Calculated properties

* NbTi₂AlB (P4/mmm): HSEsol (remark: without LO-TO splitting) top optical phonon 765 cm⁻¹
* PbZn₃S₃Te (P3m1): PET-MAD-S 1.6 (machine-learned potential) (remark: without LO-TO splitting) top optical phonon 320 cm⁻¹
* TaNb₂W₃ (P4/mmm): hybrid DFT (HSE06) density of states within about 0.2 eV of the Fermi level 0.641 states/eV per atom
* ZrMoSe₃Te (P3m1), -0.5% biaxial strain in the (0001) plane: r2SCAN+rVV10 density of states within about 0.2 eV of the Fermi level 0.354 states/eV per atom, energy relative to the unstrained cell 0.340 meV/atom, mean in-plane stress, positive in tension -0.553 GPa
* indium monoxide (I4/mmm): DFT (PBEsol) energy of formation -1.4 eV per atom
* MoWSe6 (C2/m): DFT (r2SCAN) mean distance from W to its 6 nearest neighbours 2.481 Å, mean distance from Mo to its 6 nearest neighbours 2.488 Å
* HfZr₂Co₃Zn₃In₃ (Imm2): hybrid DFT (HSE06) volume 16 Å³ per atom
* LaAu₂InO₄ (P-3m1): DFT (PBEsol) (remark: doubtful) mean electronic relative permittivity 6.116, long-wavelength refractive index (mean over directions) 2.473
* Ga₅P₃AsSb (R3m): DFT (PBEsol) volume 22 Å³ per atom
* spinel nickel germanate, -1% biaxial strain in the (001) plane: DFT (r2SCAN) net moment 0.6 μB per atom
* RaAuSeF (P4/nmm), -0.5% biaxial strain in the (110) plane: mTASK calculated smallest direct gap 1.218 eV
* VWIrAu (Pmmm): DFT (PBEsol) volume 15 Å³ per atom